First-principles data

V4GaSiN2 [P-6m2] was studied in PET-OMat-S (machine-learned potential), where its ΔEf equals -0.80 eV/atom.
Within DFT (PBEsol), Zr2AgIn [Pmm2] is found to have a ΔEf of -0.20 eV/atom.
Within DFT (PBEsol), MgLaAgP2 [P3m1] is found to have a ΔEf of -0.92 eV/atom.
TePI [P3m1] was studied in PET-MAD-S 1.6+D3(BJ) (machine-learned potential), where its ΔEf equals -0.09 eV/atom.